DFT-HSE06 run on Sr2ThLi2Te5 [C2/m] finished: formation energy = -1.53 eV per atom
DFT-r2SCAN run on Ca₂CdO₃ [Immm, #71] finished: formation energy = -2.60 eV per atom
DFT-PBEsol run on P₄TaV₂W [Fmm2, #42] finished: formation energy = -0.85 eV per atom
DFT-PBEsol run on Zr2Cu2GeSiAs2 [P-4m2] finished: formation energy = -0.68 eV per atom
DFT-r2SCAN run on Au4SbPBi2 [I-4] finished: formation energy = 0.11 eV per atom
PET-OMat-S (machine-learned potential) run on Cr₂MnS₄ [P-1, #2] (remark: doubtful) finished: formation energy = -0.68 eV per atom
r2SCAN+SOC run on Au₂Mo₃ [I4/mmm, #139] finished: formation energy = 0.18 eV per atom
DFT-HSE06 run on Cu3AuAl4 [P4/mmm] (remark: doubtful: it includes the strain energy of another functional's geometry) finished: formation energy = -0.16 eV per atom